Computed values

At the rSCAN level, tetragonal ordered MgS0.5Se0.5 [P-4m2, No. 115] (in the Pt2SSe lattice) shows a calculated lowest direct band-gap energy E_dir of 0.178 eV.
According to HSE06 hybrid DFT, Al3GaGeSb2Te [Cm] has a calculated energy band gap of 1.28 eV.
At the HSE06 hybrid DFT level, rhombohedral Ag2CsF6Rh [R-3, No. 148] (uniaxially strained by +1.6% along [11-20], zero transverse strain) shows a calculated energy band gap of 3.90 eV.
At the r2SCAN+rVV10+SOC level, monoclinic BrCl4IK2Th [Cm, No. 8] (remark: doubtful) shows a direction-averaged hole mass mh (harmonic mean) of 4.437 m0.
At the PET-OMat-S (machine-learned potential) level, tetragonal RhTiZn [P4mm, No. 99] shows an elastic modulus C44 of 68.48 GPa, a Poisson's ratio (Voigt–Reuss–Hill average) of 0.324, a polycrystalline longitudinal sound velocity of 5.023 km s⁻¹, an aggregate shear-wave velocity VS of 2.566 km s⁻¹ and a θD from elastic constants of 347.4 K.
At the r2SCAN-L level, MnAl2 [P4/mmm] shows a density of states N(E) averaged over approximately EF ± 0.4 eV of 0.517 states/eV per atom, a spin polarisation near the Fermi level of -19.40 % and a largest local spin magnetic moment μ_spin of 1.761 Bohr magnetons.
At the r2SCAN meta-GGA level, HfZrSi2 [Amm2] (on the lattice of HfZrGa2) shows an electron-phonon coupling strength λ of 0.202 and an electron mean free path at 300 K of 13.70 nm.
At the HSE12s level, Fe7Al2 [P-3m1] (+1.2% biaxial strain in the (0001) plane) shows a calculated energy band gap of 0.00 eV.
At the HSE06 hybrid DFT level, BaLuO6I [P312] (+1% biaxial strain in the (0001) plane) shows a calculated lowest direct band-gap energy E_dir of 4.203 eV, a strain energy per atom of 2.299 meV/atom and a half-trace of the in-plane stress tensor (compression negative) of 2.213 GPa.
At the DFT (PBEsol) level, CaRh3InGe [P-6m2] shows an E_form of -0.49 eV per atom.
According to HSE06 hybrid DFT, rhombohedral Nb2NiV3 [R-3m, No. 166] (remark: without LO-TO splitting) has a highest phonon wavenumber at q = 0 (without LO–TO splitting) of 348 1/cm.
At the r2SCAN meta-GGA level, Ta4Cr3 [P6/mmm] shows a lowest zone-center optical phonon frequency (negative if imaginary) of 111.4 1/cm.
At the DFT (PBEsol) level, tetragonal Al3CuPt4 [P4/mmm, No. 123] (in the Ni4CuAl3 lattice) shows a density of states N(E) averaged over approximately EF ± 0.2 eV of 0.341 states/eV per atom.
According to rVV10, monoclinic Cu2S3TeV [Cm, No. 8] has a volume of 22.7 A^3/atom.
According to SOGGA, ZnCdSn3O8 [Cm] (remark: doubtful) has a mean electronic dielectric constant ε∞ of 4.369 and a static refractive index n(0) averaged over directions of 2.090.
According to DFT (PBEsol), trigonal Lu2SSe3Tl2 [P3m1, No. 156] has a lowest zone-center optical phonon frequency (negative if imaginary) of 32.43 1/cm, a mean electronic dielectric constant ε∞ of 8.699, a static refractive index n(0) averaged over directions of 2.949 and a birefringence n∥ − n⊥ relative to the optic axis of 0.158.